Simulation summary

Q: What does HSE06 give for Al on Si's site near the interface of SiO2 on the polar faces of Al0.25Ga0.75N (5.7 Å into the amorphous SiO2 from interface 2, the N face, (000-1), of Al0.25Ga0.75N against SiO2, at a site bonded to 4 O) (remark: one site in one model; this method missed its lab check)?
A: The E(0/-1) − E_V, with E_V of Al0.25Ga0.75N is 0.68 eV, the E_c − E(0/-1), Al0.25Ga0.75N is 3.04 eV, the (0/-1) charge transition level above the VBM of amorphous SiO2 is 1.51 eV and the thermodynamic transition level (0/-1), energy below the conduction band minimum of amorphous SiO2 is 5.96 eV.

Task: estimate the HISS result for an N dangling bond (backed by two Si) with added F near the interface of Si3N4 on the polar faces of Al0.25Ga0.75N (3.3 Å into the amorphous Si3N4 from interface 1, the metal face, (0001), of Al0.25Ga0.75N against Si3N4) (remark: one site in one model; a lower structure may be missing; the passivant doesn't stay bonded at the defect; the defect moves or rebonds away from this site; the same calculation in HSE06 missed its lab check).
Answer: E(-1/-2) − E_V, with E_V of Al0.25Ga0.75N 2.41 eV

Task: estimate the TASK result for a Ga dangling bond (backed by three N) with added O near the interface of Al2O3 on Al0.25Ga0.75N(0001) (0.8 Å into the Al0.25Ga0.75N from interface 1, the Ga face, (0001), of Al0.25Ga0.75N against Al2O3) (remark: one site in one model; a lower structure may be missing; the passivant also bonds to other atoms; the same calculation in HSE06 missed its lab check).
Answer: E(+1/0) − E_V, with E_V of Al0.25Ga0.75N 0.09 eV and E(0/-1) − E_V, with E_V of Al0.25Ga0.75N 0.49 eV